Computed values

Mn3RuSb4 (space group P-3m1) by r2SCAN+rVV10 => largest atomic magnetic moment 3.89 Bohr magnetons, magnetization 0.00 T, absolute DOS spin polarization at E_F 0.00 %, energy of the lowest non-ferromagnetic order relative to the ferromagnetic state -11.1 meV per magnetic atom
Ba2CrS4 (space group Pnma) by HSE => net spin moment 0.00 μ_B/atom
EuNi3N3 (space group C2/c) by r2SCAN+rVV10 => crystal density 7.68 g cm⁻³, signed distance to the hull of all other phases (positive above) 115 meV/atom, crystal binding energy relative to isolated atoms 4.78 eV per atom, DOS at E_F 0.72 per eV per atom
Fe8Nb3Zr (space group P3m1), (10-10) slab by r²SCAN => surface energy per unit area 2.53 J m-2
Al3N4Y (space group Pmc21) by r²SCAN => net spin moment 0.00 μ_B/atom
CoFe6PtRh (space group P-3m1) by r²SCAN => modulus of rigidity (G) 87 GPa, E 228 GPa
GaLa2O6Y (space group R-3) by r²SCAN => V/N 13.5 Å^3/atom
VRhBi (space group F-43m), double counting: fixed, kelvin: 600 by PBEsol+DMFT at 600 K with a fixed double counting, paramagnetic => gap in the paramagnetic DMFT spectral function 0.0 eV, DMFT mass enhancement 1/Z 2.60, Sommerfeld parameter γ per f.u. in dynamical mean-field theory (DMFT) 39.6 mJ/(mol K²), maximum persistent local magnetic moment along one axis in the paramagnetic state (DMFT) 1.60 Bohr magnetons, largest equal-time local moment ⟨m_z²⟩^(1/2) from dynamical mean-field theory (DMFT) 2.40 Bohr magnetons
Ba3O5Zn2 (space group Cmcm) by r²SCAN => crystal density 5.91 g cm⁻³, signed distance to the hull of all other phases (positive above) 53 meV/atom, crystal binding energy relative to isolated atoms 4.65 eV per atom
FNbO2 (space group Imma) by r²SCAN => K_0 175 GPa [experiment: FNbO2 (Pm-3m): bulk modulus 24.8 GPa]
BBe3CLiO7 (space group P1) by r²SCAN => crystal density 2.44 g cm⁻³, signed distance to the hull of all other phases (positive above) 86 meV/atom, crystal binding energy relative to isolated atoms 6.01 eV per atom
Bi2CuRb3S5 (space group P2/c) by r²SCAN => r2SCAN-calculated ε_inf 5.68